Crystal	System	Theory	Remark	Energy change on moving the solute from a substitutional site in bulk IrAl to the most stable segregation site [eV]
IrAl (CsCl prototype), Σ5 (310)[001] symmetric tilt GB, Zr on Ir site	areal solute density 1/0.85 nm⁻²	RPBE	not checked against measurements	-2.56